Calculated properties

Within HSE06 on r2SCAN+rVV10 geometries, an α-In2Se3-type single layer of GaInS2Se whose five atomic planes run S, Ga, Se, In, S from the bottom up (the polar form is the one with its fourfold metal below, in the reversed form with its fourfold metal above, on the polar form's lattice) (remark: not checked against measurements) is found to have an energy relative to the polar phase of 380.80 meV per 5-atom cell and an electrostatic potential step ΔV (upper minus lower vacuum) of 1.307 V.
Within r2SCAN, Mo diffusion along the coincidence interface of Ir(111) with Si-terminated 3C-SiC(111) (matched at 4:3 surface cells, rotated by 30°, SiC strained by 1.9% and 1.9%) (remark: this method missed its lab check; an idealized interface) is found to have a Mo_Ir–V_Ir pair migration barrier along [-101] of 3.04 eV and a Mo_Ir–V_Ir pair migration barrier along [1-21] of 3.04 eV.
The reaction Sc(OH)3* → Sc vacancy + Sc(OH)3(g) at a top Sc atom (originally bonded to 5 F) on ScF3(100) at its fivefold site (1.62 nm² cell) was studied in rev-vdW-DF2//r2SCAN+rVV10 (remark: not checked against measurements; includes a rearrangement of the surface; the vacancy's form may be peculiar to r2SCAN+rVV10), where its desorption energy of the volatile etch product equals 5.35 eV.
A Ga atom (bonded to 4 O at 1.82 to 1.90 Å) in amorphous In-Ga-Zn oxide (In:Ga:Zn = 10:1:1) (defect-free, quenched sample 5) was studied in r2SCAN (remark: such values missed their lab check; a learned potential made the glass), where its C_Q (e²qQ/h) of ⁷¹Ga equals 19.1 MHz and its quadrupolar asymmetry parameter ηQ equals 0.30.
Within r2SCAN, a substitutional technetium impurity (Tc_Si) in diamond cubic Si (net spin 2 μB at charge +1 and 1 μB at charge 0) (remark: one charge would lose its carrier to a band) is found to have an offset ΔQ of the potential energy curve minima for charge states +1 and 0 of 0.64 amu^½ Å and a maximum ionic displacement between the +1 and 0 charge states of 0.04 Å.
Within r2SCAN, AsIn (#216) (in hydrostatic tension) (remark: on a coarse k-mesh that may miss the band edges) is found to have an Eg at the highest stress reached with r2SCAN of 0.00 eV.
self-trapped holes (a peroxide at charge +2) in amorphous Ga-Zn oxide (Ga:Zn = 1:5) (on atoms within a few Å of an O site at the top of the valence band, originally bonded to Zn at 1.90 Å, Zn at 1.98 Å, Zn at 1.98 Å, Zn at 2.01 Å, Fermi level at the conduction band minimum, against the perfect film) was studied in HISS (remark: a learned potential made the glass; not checked against measurements, and a related check on crystals missed; one site in one model), where its defect formation energy, q = +2 equals 4.45 eV.
Within RPBE, Ni at the Rh(111)/N-terminated wurtzite AlN(000-1) coincidence interface (one solute atom per 0.75 nm², matched at 4:3 surface cells, rotated by 30°, AlN strained by -0.1% and -0.1%) (remark: not checked against measurements; an idealized interface, with no sites tried inside the AlN) is found to have a segregation energy at the most stable site, relative to a substitutional site in bulk Rh (negative = favorable segregation) of -0.33 eV.
Within DD-r2SCAN, calcium substituting for gallium (Ca_Ga) in beta-Ga2O3 (on the Ga site with 6 O neighbours at a mean 2.00 Å, net spin 2 μB at charge +1 and 1 μB at charge 0, in a metastable form at charge 0) (remark: the carrier changes its orbital on the way; such barriers missed their lab check, and real ones can be far lower) is found to have a nonradiative electron capture barrier in the Marcus approximation, charge state +1 before capture of 1.71 eV.
Within r2SCAN, a boron–boron defect pair (B_Si–B_Si) in zinc-blende CSi (3C polytype, charge 0, Cs symmetry, local vibrational mode: the highest of 4, mainly a stretch of C-B) (remark: may lie within the host's longitudinal optical band) is found to have a vibrational isotope shift Δν in the harmonic approximation with both B atoms of the complex changed from ¹¹B to ¹⁰B of 22.0 cm^-1.
Within LAK on r2SCAN geometries, an O atom (bonded to 2 In, 1 Ga and 1 Zn; 3.53 Å from the defect) at two interstitial H from a split H2 (charge 0; as one H on metal and a hydroxyl; the metals nearest to either H are Zn at 1.9 Å, In at 1.9 Å, Ga at 2.4 Å, In at 2.5 Å and Zn at 3.2 Å) in low-density amorphous InGaZnO4 (4.75 g/cm³) (remark: such values missed their lab check; a learned potential made the glass) is found to have a nuclear quadrupole coupling constant C_Q of ¹⁷O of 1.53 MHz.
an added W atom in a-SiCN:H (H content 21 at.%) (charge +1, Fermi level at mid-gap, mean over cells' lowest sites) was studied in DD-PBE0 on r2SCAN geometries (remark: not checked against measurements; the glass is a bond-switching model; the guest binds to a flaw of the glass in some cells; the glass settled further in some cells), where its solution energy referenced to the isolated W atom equals -5.79 eV.
Within HSE06, a Ge vacancy near the interface of SiO2 on Si0.75Ge0.25(110) strained to Si (6.8 Å into the Si0.75Ge0.25 from interface 1, at a site bonded to 1 Ge + 3 Si) (remark: one site in one model; this method missed its lab check) is found to have an isotropic 29Si hyperfine parameter at the most spin-polarized atom in charge state -1 of -352.9 MHz.
An N atom (bonded to 2 C, and to Hf of the surface) of intact adsorbed pyridine on amino-functionalized (001) facet of monoclinic-phase HfO2, carrying 3.8 NH2 bridges and 3.8 OH bridges per nm² (coverage 0.95 per nm²) was studied in r2SCAN ΔSCF on r2SCAN+rVV10 geometries (remark: not checked against measurements; the surface is metastable, as it has a lower form), where its N 1s chemical shift relative to N bonded to 2 C in gas-phase C5H5N equals -0.14 eV, its initial-state part of the N 1s shift (relative to N bonded to 2 C in gaseous pyridine) equals 1.28 eV and its final-state (screening) part of the N 1s shift (relative to N bonded to 2 C in gaseous pyridine) equals -1.42 eV.
Within HSE06, one C atom replacing Si in the vicinity of the SiO2/4H-SiC(1-100) interface (1.3 Å into the amorphous SiO2 from interface 1, at a site bonded to 4 O) (remark: one site in one model) is found to have a net magnetic moment (spin only) in charge state 0 of 0.00 μ_B, a nearest-neighbour distance of the C atom (C–O), q = 0 of 1.390 Å and a q_IAO(C), charge state 0 of 0.78 e.
the dissociation of adsorbed CH3CH2CH into adsorbed CH3CH2C and H on Ir(100) was studied in rev-vdW-DF2, where its C-H bond length in the transition state (breaking bond) equals 1.36 Å, its magnitude of the imaginary frequency at the transition state in the rigid-slab approximation equals 176 cm^-1, its net atomic Bader charges summed over the adsorbate in the transition state equals -0.21 e and its ΔZPE‡ (forward) equals -0.14 eV.
Within HSE06, missing N atom near the interface of a Si2N2O film on Si(001) (0.4 Å into the amorphous Si2N2O from interface 1, at a site bonded to 3 Si) (remark: one site in one model; this method missed its lab check) is found to have an isotropic 29Si hyperfine parameter at the most spin-polarized atom in charge state 0 of -919.9 MHz.
Si on P's site in zinc-blende InP (F-43m) (charge -1, Td symmetry, local vibrational mode: the only one, 3-fold degenerate) was studied in r2SCAN, where its ²⁸Si→³⁰Si isotope shift of the harmonic frequency for the defect's Si atom equals -8.2 cm^-1.
SiH3SiH2SiH2 at Si-terminated MoSi2(112) (tetragonal polymorph) precovered by 1.8 C6H6 per nm² (1.65 nm² cell) was studied in optB88-vdW//rev-vdW-DF2 (remark: the same calculation in rev-vdW-DF2 missed its lab check on clean surfaces; an adsorbed state may be short-lived; the clean surface's cell may differ in width), where its change in E_ads with respect to the pristine surface (positive = less strongly bound) equals 0.13 eV.
gaseous ReO(NH2) (name: amidooxorhenium) was studied in binary-encounter-Bethe (BEB) theory on G0W0 levels//ωB97X-D3(BJ) (remark: not checked against measurements), where its ⟨σ_ion v⟩ for Maxwellian electrons at kT_e = 2 eV equals 7e-16 m³/s, its ⟨σ_ion v⟩ for Maxwellian electrons at kT_e = 3 eV equals 4e-15 m³/s, its ⟨σ_ion v⟩ for Maxwellian electrons at kT_e = 5 eV equals 2e-14 m³/s and its ⟨σ_ion v⟩ for Maxwellian electrons at kT_e = 10 eV equals 8.5e-14 m³/s.
Within PBEsol, P at the Σ13 (431)[-111] symmetric tilt grain boundary in fcc Cu (one solute atom per 0.98 nm²) (remark: the same calculation in r2SCAN missed its lab check) is found to have a segregation energy at the most stable site, relative to a substitutional site in bulk Cu (negative = favorable segregation) of -0.83 eV.
Within HSE06, Hf on Zr's site next to Ti on Zr's site in monoclinic ZrO2 (P21/c) (charge -2, spin 1, about C1 symmetry, nucleus: Ti with 7 O at 2.15 to 2.34 Å, part of the defect and with the most spin) (remark: transition-metal guests' couplings missed their lab check; much of the isotropic part may be the PAW potential's error; the orbital term is left out, and may be large) is found to have a ⁴⁷Ti Fermi contact term a_iso of 39.8 MHz.
Within optB86b-vdW on r2SCAN geometries, Ga impurity in Mo3Si (#223) (rich limits set by the pure elements or spontaneous vacancies, ignoring other compounds) (remark: the same calculation in r2SCAN missed its lab check; this route is in doubt) is found to have an equilibrium activation energy for diffusion by the Mo vacancy mechanism, relative to its most stable site (Mo-rich limit) of 6.25 eV and an equilibrium activation energy for diffusion by the Mo vacancy mechanism, relative to its most stable site (Si-rich limit) of 4.21 eV.
Within BEEF-vdW on rev-vdW-DF2 geometries, an ordered monolayer of the alkyne C10H18 (R-C≡CH → RCC* + ½ H2, R = octyl) on bare Al(111) surface (remark: not checked against measurements; a thicker slab binds a little more weakly; a small difference, which magnifies errors) is found to have a grafting energy per additional molecule between grafting densities of 3.63 and 4.15 nm⁻² (negative = favourable) of 0.2 eV and a grafting energy per additional molecule between grafting densities of 4.15 and 4.84 nm⁻² (negative = favourable) of -0.7 eV.